Calculated properties

At the HSE06 on r2SCAN geometries level, a Ga atom (bonded to 4 O; 3.57 Å from the defect) at interstitial H (charge -1; as H on metal; nearest metals Zn at 1.6 Å, Zn at 1.6 Å, Ga at 3.0 Å, Zn at 3.5 Å and Zn at 3.6 Å) in amorphous Ga-Zn mixed oxide with a molar Ga-to-Zn ratio of 1:2 (remark: such values missed their lab check; a learned potential made the glass; usually not the lowest form at this charge; includes a lasting rearrangement of the glass) shows a C_Q (e²qQ/h) of ⁷¹Ga of -16.0 MHz.
At the one-shot HSE06 on r2SCAN+rVV10 orbitals and geometries level, a substrate-free ZrO<sub>2</sub> film 6 cation layers thick, cut parallel to the (-111) plane of the monoclinic P21/c crystal (2 H<sub>2</sub>O adsorbed per face, 2 Gd for Zr and 1 O vacancy per 44 Å² cell, dopants in the middle layers) (remark: not checked against measurements; sensitive to the arrangement of H; the k-mesh can miss a band edge; 4f levels left out) shows an ionisation energy on the higher-vacuum-level side of 7.40 eV, an ionization energy (IE) on the side with the lower vacuum energy of 6.92 eV, a χ (face with higher E<sub>vac</sub>) of 2.36 eV, an electron affinity (E<sub>vac</sub> − E<sub>C</sub>), lower-E<sub>vac</sub> surface of 1.88 eV and a calculated VBM–CBM gap (counting any surface states) of 5.0 eV.